1. adsorbate-free Cu(111), surface Cu atom (bonded to 9 Cu, and to W of the adsorbate; 0.1 Å below the adsorbate-free surface's top heavy atom; one of 2 alike) beside the adsorbed product of the step W(CO)5* → W(CO)4* + CO* (earlier: W(CO)6 dissociates at its bond to CO), θ = 1.14 nm⁻²: r2SCAN+rVV10 (remark: the product may have lower forms) shortest bond length Cu-Cu 2.44 Å, longest bond length Cu-Cu 2.67 Å, bond length Cu-W (to the adsorbate) 2.63 Å
2. aniline adsorbed on fluorinated hexagonal La2O3(0001), with 15.0 F per nm², undissociated, 0.83 molecules/nm²: r2SCAN+rVV10 (remark: not checked against measurements; one of several forms of this termination; the surface is metastable, as it has a lower form) adsorption energy (negative if bound) -1.21 eV
3. p(2×2)-O/Ir(111) (0.25 ML, fcc hollow), Si atom (bonded to O and 3 C) of intact adsorbed SiMe3(OH), θ = 0.98 nm⁻²: r2SCAN ΔSCF on r2SCAN+rVV10 geometries (remark: not checked against measurements) core-level Si 2p3/2 binding-energy shift (relative to Si bonded to O and 3 C in gaseous SiMe3(OH), after adding the adsorbate-free surface's work function) 0.03 eV, initial-state part of the Si 2p3/2 shift (relative to Si bonded to O and 3 C in gaseous SiMe3(OH), after adding the adsorbate-free surface's work function) 1.60 eV, final-state (screening) part of the Si 2p3/2 shift (relative to Si bonded to O and 3 C in gaseous SiMe3(OH), after adding the adsorbate-free surface's work function) -1.57 eV
4. beta-Ga2O3 [C2/m], interstitial C, charge +4, no free-carrier scattering, averaged over directions: PBEsol (partly with r2SCAN force constants) + T-matrix and Boltzmann transport (remark: the same calculation in r2SCAN missed its lab check on dopants that give free carriers; the defect's scattering is probably a little low; rough, as a distortion around the defect is nearly unstable) threshold defect concentration (lowering the lattice thermal conductivity at 300 K by 10%) 7.1e+18 cm⁻³, threshold defect concentration (lowering the lattice thermal conductivity at 300 K by 50%) 1.1e+20 cm⁻³
5. additional magnesium atom in the amorphous Si$_{4}$O$_{5}$N$_{2}$ matrix, +2 charge state, Fermi level at the middle of the gap, averaged over supercells using the most stable site in each: HSE06 on r2SCAN geometries (remark: not checked against measurements; a learned potential made the glass) solution energy (against a free Mg atom) -1.27 eV
6. monoclinic hafnium(IV) oxide, rhodium replacing hafnium (Rh$_\text{Hf}$), charge +1, spin 1, about C1 symmetry, nucleus: Hf with 7 O at 2.02 to 2.30 Å, 3.45 Å from the atom with the most spin: HSE06 (remark: hardly checked against measurements for such a metal; the isotropic part lacks core polarization) isotropic ¹⁷⁷Hf hyperfine coupling a 4.12 MHz, axial ¹⁷⁷Hf hyperfine coupling b (A∥ = a + 2b) 0.57 MHz
7. nickel monoaluminide [Pm$\bar{3}$m], random distribution of Zn on the Al sublattice, 25.0 defects per 100 lattice sites, i.e. 50% of the Al sublattice: PBEsol density of states at the Fermi level 0.48 states/(eV atom)
8. Al$_{7}$BN$_{8}$ [Cm], chlorine interstitial (Cl$_\text{i}$), ordered alloy: HSE06 (remark: a lower state may be missing; a charge may not be stable; the carriers may be the host's own; this method missed its lab check) lowest stable charge -3 e
9. substitutional carbon (C_O) with additional hydrogen near the a-SiO$_{2}$/a-InGaZnO$_{4}$ heterointerface, z = 1.7 Å into amorphous InGaZnO$_{4}$, with z = 0 at interface 1: r2SCAN (remark: one site in one model; shallow levels aren't counted; the passivant doesn't stay bonded at the defect; a nearby site is lower; a lower state of another sort isn't counted; includes a wider rearrangement of the stack; its depth differs with its charge) stable charge across the gap of amorphous InGaZnO4 7 e
10. a 6-layer stack of MoS2 in AbA CaC AbA BcB CaC AbA stacking, sites lettered from the bottom, anions in capitals: optB86b-vdW (remark: not checked against measurements) valence band maximum relative to the vacuum above -5.590 eV, conduction band minimum relative to the vacuum above -4.700 eV
11. sinoite (disilicon dinitride oxide), manganese replacing silicon (Mn$_\text{Si}$), charge -1, spin 2, about C1 symmetry, nucleus: Si with 1 O at 1.62 Å and 3 N at 1.68 to 1.74 Å, 3.01 Å from the atom with the most spin: HSE06 net spin on the atom (in its Voronoi cell) 0.011 electrons, net s spin on the atom (in its PAW sphere) 0.003 electrons, net p spin on the atom (in its PAW sphere) 0.006 electrons, net d spin on the atom (in its PAW sphere) 0.002 electrons
12. Mo$_{3}$Al [Pm$\bar{3}$n], tungsten diffusion via vacancies, at a Mo lattice site with a paired Mo vacancy, rich limits bounded by the pure elements or by spontaneously forming vacancies, no competing compounds included: RPBE on r2SCAN geometries (remark: the same calculation in r2SCAN missed its lab check; diffusion in real samples may be far faster) activation energy of diffusion with equilibrium vacancies (Mo-rich) 6.31 eV, activation energy of diffusion with equilibrium vacancies (Al-rich) 6.01 eV
13. wurtzite gallium mononitride, manganese–fluorine defect pair (Mn$_\text{Ga}$–F$_\text{N}$), charge +2, Cs symmetry, atom: the defect's F, with 3 Ga and 1 Mn as neighbours: r2SCAN single-atom (Einstein) wavenumber (stiffest axis, with all other atoms held) 249 cm-1, single-atom (Einstein) wavenumber (middle axis, with all other atoms held) 247 cm-1, single-atom (Einstein) wavenumber (softest axis, with all other atoms held) 241 cm-1
14. amorphous Ga-Zn oxide (Ga:Zn = 1:1), O atom (bonded to 1 Ga and 3 Zn; 2.71 Å from the defect) at interstitial H (charge +1; as a hydroxyl; nearest metals Zn at 2.5 Å, Ga at 2.5 Å, Zn at 2.5 Å, Zn at 2.6 Å and Ga at 2.8 Å): LAK on r2SCAN geometries (remark: such values missed their lab check; a learned potential made the glass; includes a lasting rearrangement of the glass) quadrupole coupling C_Q of ¹⁷O -2.31 MHz
15. reaction Hf(N(CH3)2)2Cp(NH)* → Hf(N(CH3)2)2CpN* + H* on Hf/N-terminated HfN(100): harmonic transition-state theory on rev-vdW-DF2 (remark: this method missed its lab check on barriers) log10 of the forward rate constant in s⁻¹ (200 °C) -7.9, log10 of the forward rate constant in s⁻¹ (300 °C) -4.2, log10 of the forward rate constant in s⁻¹ (400 °C) -1.6, log10 of the backward rate constant in s⁻¹ (300 °C, per site at unit coverages) -1.9
16. α-aluminum(III) oxide [R$\bar{3}$c], yttrium–chlorine defect pair (Y$_\text{Al}$–Cl$_\text{O}$), charge +2, spin 1/2, about C1 symmetry, nucleus: O with 3 Al at 1.86 to 1.94 Å and 1 Y at 2.09 Å, 2.2 Å from the atom with the most spin: DD-PBE0 on HSE06 geometries isotropic ¹⁷O hyperfine coupling a -54.9 MHz, axial ¹⁷O hyperfine coupling b (A∥ = a + 2b) -29.9 MHz, quadrupole coupling eQVzz/h of ¹⁷O -2.77 MHz, net spin on the atom (in its Voronoi cell) 0.169 electrons
17. initially clean Mo(110) with 4.8 Cl atoms added per nm², recoil ejection of Cl from the surface, Cl atom 0.01 Å below the topmost atom, with 3 Cl-Mo bonds to the surface, 4.749 eV recoil along the outward surface normal, 0.84 nm² cell, 0 K, single trajectory: r2SCAN molecular dynamics magnetic moment within the Cl's atomic spheres (at 10.28 fs) 0.00 μB, magnetic moment within the Cl's atomic spheres (at 22.4 fs) 0.00 μB, magnetic moment within the Cl's atomic spheres (at 36.72 fs) 0.00 μB, magnetic moment within the Cl's atomic spheres (at 50.86 fs) 0.00 μB, magnetic moment within the Cl's atomic spheres (at 71.02 fs) 0.00 μB, magnetic moment within the Cl's atomic spheres (at 94.45 fs) 0.33 μB
18. gaseous AlMe2(hmds), name: (bis(trimethylsilyl)amido)dimethylaluminium: PBE0-D3(BJ)//ωB97X-D3(BJ) vertical ionization energy 8.06 eV
19. short-circuited Mo(110)/wurtzite Al$_{0.67}$Sc$_{0.33}$N(0001)/Mo(110) capacitor, 8 cation planes thick, ordered alloy with zigzag chains of the rarer cation, bcc Mo strained to fit the film, abrupt single-domain model, with Ta in place of the metal of the electrode's first plane at its top interface, at the top electrode: RPBE on r2SCAN+rVV10 geometries (remark: the same calculation in r2SCAN+rVV10 missed its lab check; includes any change in the interface's bonding) change in the electron barrier on polarization switching (pointing away from the electrode minus toward it) -0.66 eV
20. Rh(acac)3* → Rh(CH$_{3}$C(O)CHC(CH$_{2}$)O)(acac)2* + H* on CH$_{3}$-modified Rh(211) (CH$_{3}$ coverage 0.6 nm⁻²), 1.78 nm² cell, acac: acetylacetonate: harmonic transition-state theory on r2SCAN+rVV10//rev-vdW-DF2 (remark: the same calculation in rev-vdW-DF2 missed its lab check on clean surfaces' barriers; any barrier to entering the layer is left out; the slab's lower magnetic state isn't used; may be too fast, as any rise to the separated fragments isn't counted) log10 of the reaction probability per collision from the gas (300 °C, if the layer doesn't block it) 0.0
21. amorphous oxide of In and Zn in the atomic ratio 2:1, O atom (bonded to 3 In and 1 Zn at 2.10 to 2.20 Å), defect-free, melt-quenched sample 6: HSE06 on r2SCAN geometries (remark: such values missed their lab check; a learned potential made the glass) quadrupole coupling C_Q of ¹⁷O -2.29 MHz
22. the reaction Co(tmeda)Cl2* → Co(tmeda)Cl* + Cl* on Co/Si-terminated CoSi(100) precovered with 14.1 Si per nm², 1.56 nm² cell, tmeda: tetramethylethylenediamine: harmonic transition-state theory on rev-vdW-DF2 (remark: this method missed its lab check on clean surfaces' barriers; the surface itself rearranges; an adsorbed state may be short-lived; may be too fast, as any rise to the separated fragments isn't counted) log10 of the forward rate constant in s⁻¹ (200 °C) 11.5, log10 of the forward rate constant in s⁻¹ (300 °C) 11.8, log10 of the forward rate constant in s⁻¹ (400 °C) 12.0
23. bare MgO(100) surface, ordered monolayer of the sulfonic acid C12H26O3S (R-SO3H → RSO3* + H*, R = dodecyl, H* on a surface anion), surface density 4.55 molecules per nm², 2 in each cell: BEEF-vdW on rev-vdW-DF2 geometries (remark: this kind of calculation missed its lab check; such changes were mostly too negative) change in work function on coating (the step in the vacuum level, with no band bending) 1.42 eV
24. additional iridium atom in the amorphous Na$_{2}$Si$_{2}$O$_{5}$ matrix, +1 charge state, Fermi level at the middle of the gap, averaged over supercells using the most stable site in each: r2SCAN+rVV10 on r2SCAN geometries (remark: not checked against measurements; a learned potential made the glass) solution energy (against bulk Ir) 3.49 eV, solution energy (against a free Ir atom) -4.08 eV
25. cubic boron monoarsenide, scandium replacing boron (Sc$_\text{B}$), charge-state-specific ground-state geometry: HSE06 (remark: not checked against measurements) transition level above valence band (+1/0) 0.15 eV, pressure coefficient of the transition level's height above the valence band (+1/0) -11 meV/GPa, pressure coefficient of the transition level's depth below the conduction band (+1/0) 4 meV/GPa
26. amorphous oxide of In and Ga in the atomic ratio 1:5, O atom (bonded to 1 In and 2 Ga; 2.99 Å from the defect) at an O vacancy (charge 0; the missing O was bonded to 1 In and 2 Ga; nearest metals Ga at 1.3 Å, Ga at 1.8 Å, In at 2.4 Å, Ga at 3.3 Å and Ga at 3.6 Å): LAK on r2SCAN geometries (remark: such values missed their lab check; a learned potential made the glass) quadrupole coupling C_Q of ¹⁷O 3.29 MHz
27. the aqueous cleavage of the Ge-Ge bond of Ge(OH)F2-GeH3 (a cluster model of germanium) by HF2⁻, 3 further explicit waters, etchant at 1 mol/L, associative path: ωB97M-V/SMD//B3LYP-D4 (remark: this method missed its lab check; no saddle was found, so a constrained structure stands in for it) Gibbs energy of the first transition state relative to the separated reactants (Ge-F forms, 25 °C) 27.1 kJ/mol
28. amorphous In-Zn oxide (In:Zn = 1:3), Zn atom (bonded to 3 O; to 4 O without the defect; 2.02 Å from the defect) at an O vacancy holding one H (charge -1; as H on metal; the missing O was bonded to 3 In and 1 Zn; nearest metals Zn at 1.8 Å, In at 1.9 Å, Zn at 2.0 Å, In at 2.8 Å and In at 3.7 Å): HSE06 on r2SCAN geometries (remark: such values missed their lab check; a learned potential made the glass; it may ionize in a larger cell; metals trap two of the electrons, and in HSE06 such forms are almost never as stable as charge +1; includes a lasting rearrangement of the glass) quadrupole coupling C_Q of ⁶⁷Zn 20.9 MHz
29. InSb (F-43m) with P replacing 3.12% of the Sb atoms (4.5×10²⁰ cm⁻³), neutral dopants in a periodic supercell, lattice constants fixed at the undoped r2SCAN+rVV10 values, without SOC: r2SCAN (remark: not checked against measurements) band velocity relative to the undoped band's (corrected for the array's band folding, conduction band, at the level that one electron per dopant would reach) 0.98, spectral weight kept by the unfolded band (conduction band, at the level that one electron per dopant would reach) 98 %, share of the band on P (conduction band, at the level that one electron per dopant would reach) 2.5 %, share of the band on the replaced atom before doping (conduction band, at the level that one electron per dopant would reach) 1.4 %
30. Si(100)-(2×1):H surface (initially one H per dimer atom) with HCl added at a coverage of 1.7 nm⁻², recoil ejection of H from the surface, H bonded to 1 surface Si atom and 0.56 Å lower than the highest atom, initial velocity along the outward normal, 1.18 nm² supercell, T = 0 K: r2SCAN (remark: Bader's method divides the host's own bonds unreliably) mean Bader charge of the Si bonded to it (before the kick) 0.61 e
31. amorphous In-Ga-Zn oxide (In:Ga:Zn = 10:1:1), In atom (bonded to 5 O and 1 H; to 6 O without the defect; 2.20 Å from the defect) at an O vacancy holding one H (charge +1; as H on metal; the missing O was bonded to 1 In, 1 Ga and 1 Zn; nearest metals Ga at 1.8 Å, Zn at 2.0 Å, In at 2.2 Å, In at 3.3 Å and In at 3.7 Å): r2SCAN (remark: such values missed their lab check, which had only other elements; a learned potential made the glass; the structure isn't a minimum in HSE06) quadrupole coupling C_Q of ¹¹⁵In 210 MHz, field-gradient asymmetry η 0.81
32. titanium(III) nitride [Fm$\bar{3}$m], open-type step running in the [11$\bar{2}$] direction on the (111) facet with titanium termination, step one layer high on the unreconstructed (243) vicinal surface (terrace width 8.9 Å), edge termination ranked second in PBEsol energy at midway μ, least-coordinated atom Ti, 2-fold, same composition as bulk and terraces: LDA on rescaled PBEsol geometries (remark: such dipoles came out smaller than the few measured ones) step dipole moment per period (positive if it lowers the work function) 0.964 D